DFT results

DFT-r2SCAN run on RuY₂Ge₂ (space group C2/m) (remark: the magnetic order is undecided) finished: net moment = 0.04 μB per atom
DFT-r2SCAN run on rock-salt LaSe (space group Fm3̄m) finished: plasma energy in r2SCAN = 5.47 eV, resistivity at 300 K of a square wire 8 nm wide in r2SCAN = 34.6 μΩ cm, phonon-limited resistivity at 77 K by Ziman's formula in r2SCAN = 4.45 μΩ cm, rise of the phonon-limited resistivity with temperature at 300 K in r2SCAN = 0.35 % per K, Drude lifetime of the electrons at 300 K in r2SCAN = 7.4 fs, ratio of the highest to the lowest resistivity by direction in r2SCAN = 1
DFT-r2SCAN run on GaCeSbO₆ (space group P312) finished: volume = 12.5 Å³ per atom
DFT-r2SCAN run on BiK₃O₄ (space group P2/c) finished: energy of formation = -1.43 eV per atom
a learned potential, quasi-harmonic to first order, on a structure that the potential relaxed and DFT didn't run on Cu₃YTe₃ (space group R3̄) finished: mean linear thermal expansion at 300 K by a learned potential = 17.8 10⁻⁶/K, mean Grüneisen parameter at 300 K by a learned potential = 1.65, thermal pressure coefficient at 300 K by a learned potential = 2.83 MPa/K, thermal expansion along a at 300 K by a learned potential = 18.7 10⁻⁶/K, thermal expansion along b at 300 K by a learned potential = 18.7 10⁻⁶/K, thermal expansion along c at 300 K by a learned potential = 16.0 10⁻⁶/K
DFT-r2SCAN run on TlCsF₄ (space group Amm2) (remark: without LO-TO splitting) finished: top optical phonon = 485 cm⁻¹
r2SCAN+D4 run on NS₂AsF₆ (space group C2/m) finished: energy of formation = -1.54 eV per atom [measured: NS2AsF6 (phase not stated): formation enthalpy -1413.8 kJ/mol (298 K, fluorine reaction calorimetry)]
linear response in PBEsol run on Zr4CN3 (space group P4/mmm) finished: electron-phonon coupling λ = 0.61